DFT results

- GeSiO4 (C2): r²SCAN V/N 13 Å^3/atom
- La5Sn3 (P63/mcm, No. 193): r²SCAN V/N 35 Å^3/atom
- Rb2K2Bi2Si2O7(CO3)2 (C2): r²SCAN V/N 15 Å^3/atom
- CsCuSSiTe2 (C2221, No. 20): GGA-PBEsol V/N 30 Å^3/atom
- Ce3Ni3Sb4 (I-43d, No. 220): r²SCAN V/N 21 Å^3/atom
- RbKSbOF5 (Cm): r²SCAN+rVV10 V/N 16 Å^3/atom
- As4Ba4CuLi3 (P63/mmc, No. 194): r²SCAN V/N 27 Å^3/atom
- SbSe3Tb3 (I4132, No. 214): r²SCAN+rVV10 V/N 30 Å^3/atom